Simulation summary

r2SCAN+U gives V3O3(PO4)2 (P21/c, No. 14) an effective density of valence states at 300 K of 5.6e+20 per cm³, a distance to the next valence band of its spin of 0.00 eV and a distance to the valence top of the other spin of 1.28 eV.

r2SCAN+U+rVV10 gives K2MoI4Cl2 (C2/m, No. 12) an effective density of valence states at 300 K of 2.4e+19 per cm³, a distance to the next valence band of its spin of 0.29 eV and a distance to the valence top of the other spin of 0.05 eV.

r2SCAN+U+rVV10 predicts that the mercury chromium bromide HgCrBr3 (R-3, No. 148) has an effective density of valence states at 300 K of 1.7e+19 per cm³, a distance to the next valence band of its spin of 1.36 eV and a distance to the valence top of the other spin of 0.02 eV.

r2SCAN+U+rVV10 gives KCo2CrCl8 (R-3) an effective density of valence states at 300 K of 4.7e+20 per cm³, a distance to the next valence band of its spin of 0.12 eV and a distance to the valence top of the other spin of 0.08 eV.

r2SCAN predicts that the strontium silver copper fluoride Sr2AgCuF8 (P-1, No. 2) has an effective density of valence states at 300 K of 7.8e+20 per cm³, a distance to the next valence band of its spin of 0.04 eV and a distance to the valence top of the other spin of 0.11 eV.

r2SCAN predicts that the barium nickel nitride Ba8Ni6N7 (C2/c, No. 15) has an effective density of valence states at 300 K of 2e+20 per cm³, a distance to the next valence band of its spin of 0.00 eV and a distance to the valence top of the other spin of 0.04 eV.

r2SCAN+rVV10 predicts that the cesium americium bromide Cs2AmBr6 (P-3m1, No. 164) has an effective density of valence states at 300 K of 3.1e+19 per cm³, a distance to the next valence band of its spin of 0.32 eV and a distance to the valence top of the other spin of 0.49 eV.

r2SCAN+U predicts that the magnesium cobalt neptunium oxide Mg2CoNpO6 (R3, No. 146) has an effective density of valence states at 300 K of 2.4e+21 per cm³, a distance to the next valence band of its spin of 0.00 eV and a distance to the valence top of the other spin of 0.07 eV.

r2SCAN predicts that the cobalt manganese sulfide Co3MnS4 (P-43m, No. 215) has an effective density of valence states at 300 K of 6.2e+20 per cm³, a distance to the next valence band of its spin of 0.00 eV and a distance to the valence top of the other spin of 0.25 eV.

r2SCAN+rVV10 gives CaHgUBr6 (P-31c) an effective density of valence states at 300 K of 1.5e+19 per cm³, a distance to the next valence band of its spin of 0.08 eV and a distance to the valence top of the other spin of 0.21 eV.

r2SCAN predicts that EuScSi2O7 (C2, No. 5) has an effective density of valence states at 300 K of 3.1e+20 per cm³, a distance to the next valence band of its spin of 0.06 eV and a distance to the valence top of the other spin of 0.40 eV.

r2SCAN+rVV10 predicts that the mercury uranium bromide HgUBr3 (R-3, No. 148) has an effective density of valence states at 300 K of 2.4e+21 per cm³, a distance to the next valence band of its spin of 0.00 eV and a distance to the valence top of the other spin of 1.83 eV.